Calculated properties

| Formula | Space group | Method | ΔHf [eV/atom] |
|---|---|---|---|
| TlCuScS3 (thallium copper scandium sulfide) | P21/m | r²SCAN | -1.11 |
| intermetallic V12FePt3 | Pmmm | r²SCAN | -0.39 |
| C23H32O6 | P1 | r2SCAN+rVV10 | -0.29 |
| Rb3PrPm2Te6 | C2/m | r2SCAN+rVV10 | -1.67 |
| intermetallic Y2MgIr2 | C2/c | r²SCAN | -0.77 |
| HfNi6Ge4 (hafnium nickel germanide) | P-6m2 | r²SCAN | -0.38 |
| AgIrF5 (silver iridium fluoride) | C2/c | r²SCAN | -1.54 |
| MgSn5Br12 (magnesium tin bromide) | C2/m | r2SCAN+rVV10 | -0.93 |
| intermetallic Rh2Zn5 | R-3m | r²SCAN | -0.36 |
| Y2Zn6Ge3 (yttrium zinc germanide) | P-62m | r²SCAN | -0.44 |
| Nb8C2N | C2/m | r²SCAN | -0.53 |
| K2Zn2Mo3O12 (potassium zinc molybdenum oxide) | P21/c | r²SCAN | -2.12 |
| LiSrPuBr6 (lithium strontium plutonium bromide) | P-31c | r2SCAN+rVV10 | -2.02 |
| PtAsBr | P42/mmc | r2SCAN+rVV10 | -0.41 |
| RbTlCoO3 | P-1 | r2SCAN+U | -1.13 |
| La6CoIr2 | P21/c | r²SCAN | -0.43 |
| RbNd(CO3)2 | C2/c | r²SCAN | -2.29 |
| intermetallic Sc6Co2Pt | Immm | r²SCAN | -0.44 |
| Rb2CePmS4 | P2/m | r2SCAN+rVV10 | -2.14 |
| Tl5I5Cl | C2/m | r2SCAN+rVV10 | -0.68 |
| intermetallic PdPtZn6 | P4/mmm | r²SCAN | -0.38 |
| CsRb2AlAs2 (cesium rubidium aluminum arsenide) | Ibam | r2SCAN+rVV10 | -0.63 |
| Ba6Pd2Zn | P-31m | r²SCAN | -0.32 |
| intermetallic Sc2ZrZn | P4mm | r²SCAN | -0.14 |
| GaCr5S8 | Cm | r²SCAN | -0.94 |
| ZrFeNiSi2 (zirconium iron nickel silicide) | I-4m2 | r²SCAN | -0.68 |
| C6H10N18O2 | P-1 | r2SCAN+rVV10 | 0.06 |
| intermetallic CuAu6Zn2 | C2/m | r²SCAN | -0.13 |
| intermetallic LaNi4Au | P-6m2 | r²SCAN | -0.26 |
| Ta3RhIr2 | P4/mmm | r²SCAN | -0.60 |
| intermetallic Y4Rh3Au | P4/mmm | r²SCAN | -0.86 |
| La6SnAs2Se3 | C2/m | r2SCAN+rVV10 | -1.93 |